Calculated properties

SrInB2O6 (space group R-3), Sn substituting for In, 1 in 4 by vdW-DF-C09 → density of states within about 0.4 eV of the Fermi level 0.444 states/eV per atom
germanium (space group R-3m) by LDA (remark: doubtful: the k-mesh, or the interpolation on it, may be too coarse) → density of states within about 0.4 eV of the Fermi level 0.556 states/eV per atom
TaCrGa (space group C2/m), Fe atom occupying a Cr lattice site, 1 of 12 replaced by MACE-MPA-0 (machine-learned potential) → substitution energy -0.20 eV
EuCd2Sb2 (space group P-3m1) by SOGGA → density of states within about 0.4 eV of the Fermi level 1.320 states/eV per atom, spin polarisation near the Fermi level 94.22 %, largest spin moment on one atom 6.607 μB
Rb2LiCrI6 (space group P-3m1), (10-10) surface plane, 13.6 Å thick layer by LDA → surface energy 0.16 J/m²
ruthenium monoboride, (10-10)-cut slab, ~12 Å thick, outermost B replaced by C by GGA-PBEsol → work function 5.09 eV
Co3CuAl2 (space group P4mm) by HISS → largest spin moment on one atom 1.843 μB
Ti2TaBi (space group P4/mmm) by PET-OMAD-S (machine-learned potential) (remark: without LO-TO splitting) → top optical phonon 219 cm⁻¹